Simulation summary

A Ti dopant on a Sn site (Ti(Sn)) in a sheet of SnZrHfS₆ (on 1 of 4 sublattice sites) was studied in BLYP, where its ionization energy equals 6.34 eV.